{"compound": "monoclinic FeMgSe2", "space_group": "Cm, No. 8", "method": "DFT-PBE", "E_form [eV/atom]": -0.6}
{"compound": "rhombohedral ZnAg", "space_group": "R-3m, No. 166", "method": "rSCAN", "remark": "doubtful: it includes the strain energy of another functional's geometry", "E_form [eV/atom]": 0.0, "experimental value": "ZnAg (β-brass (B2), Pm-3m): formation enthalpy = -6.27 kJ/mol (298 K)"}
{"compound": "monoclinic Al3GaIn2P6", "space_group": "Cm, No. 8", "method": "PW91", "remark": "doubtful: it includes the strain energy of another functional's geometry", "E_form [eV/atom]": -0.5}
{"compound": "trigonal Mo3SSe5", "space_group": "P3m1, No. 156", "method": "optB88-vdW", "E_form [eV/atom]": -0.5}
{"compound": "rhombohedral InBP2", "space_group": "R3m, No. 160", "method": "PBE+D3(BJ)", "remark": "doubtful: it includes the strain energy of another functional's geometry", "E_form [eV/atom]": 0.2}
{"compound": "monoclinic GaSc2AlN4", "space_group": "C2/m, No. 12", "method": "DFT-PBE", "remark": "doubtful: it includes the strain energy of another functional's geometry", "E_form [eV/atom]": -1.2}
{"compound": "orthorhombic VZrN", "space_group": "Pmn21, No. 31", "method": "DFT (r2SCAN)", "remark": "doubtful: it includes the strain energy of another functional's geometry", "E_form [eV/atom]": -1.1}
{"compound": "rhombohedral Al4C2TeSe", "space_group": "R3m, No. 160", "method": "r2SCAN+D3(BJ)", "E_form [eV/atom]": -0.2}
{"compound": "orthorhombic VTi2HfO8", "space_group": "Cmm2, No. 35", "method": "DFT-PBE", "E_form [eV/atom]": -3.0}
{"compound": "orthorhombic NiCoTi2Ge2", "space_group": "Pmn21, No. 31", "method": "PET-OMat-S (machine-learned potential)", "E_form [eV/atom]": -0.6}
{"compound": "Er2Mn11Co6C3", "space_group": "R-3m", "method": "DFT-PBE", "E_form [eV/atom]": 0.0}
{"compound": "trigonal TiZrHfN3", "space_group": "P-3m1, No. 164", "system": "ordering with P-3m1 symmetry, 33% of pairs unlike", "method": "DFT-PBEsol", "E_form [eV/atom]": -1.9}
{"compound": "ZrGa3", "space_group": "I4/mmm", "method": "DFT-PBEsol", "remark": "doubtful: it includes the strain energy of another functional's geometry", "E_form [eV/atom]": -0.5}
{"compound": "rhombohedral NiPt2Co", "space_group": "R-3m, No. 166", "method": "SCAN", "remark": "doubtful: it includes the strain energy of another functional's geometry", "E_form [eV/atom]": -0.2}
{"compound": "monoclinic CdBa3F8", "space_group": "Pm, No. 6", "method": "SevenNet-l3i5 (machine-learned potential)", "E_form [eV/atom]": -3.5}
{"compound": "Sc3BN4", "space_group": "P3m1", "method": "LAK", "E_form [eV/atom]": -1.3}